Simulation summary

## PdPt₄ (C2/m, no. 12), uniaxial ε_[010] = +1%, ε⊥ = 0
SevenNet-l3i5 (machine-learned potential) results
energy relative to the unstrained cell: 1.521 meV/atom
uniaxial stress, positive in tension: 3.048 GPa

## ordered Sn₀.₅Si₀.₅O₂ (F4̄3m, no. 216)
r2SCAN results
electron effective mass: 0.51 m_e

## K₃TeO₃F₃ (R3, no. 146), -3% (0001) biaxial strain
PBEsol results
volume: 17 Å³/atom

## Nb₂Ni₃Si₄ (P3̄m1, no. 164)
RPA@r2SCAN results
formation energy: -0.2 eV/atom